A hafnium self-interstitial (Hf_i) in monoclinic hafnium dioxide (charge +1, spin 1/2, about C1 symmetry, nucleus: Hf with 7 O at 2.11 to 2.26 Å and 1 Hf at 2.72 Å, 2.72 Å from the atom with the most spin) was studied in hybrid DFT (HSE06) (remark: hardly checked against measurements for such a metal; the orbital term is left out, and may be large; the isotropic part lacks core polarization), where its A_iso(¹⁷⁷Hf) equals 82.7 MHz and its axial hyperfine constant b of hafnium-177 with A∥ = a + 2b equals 12.6 MHz.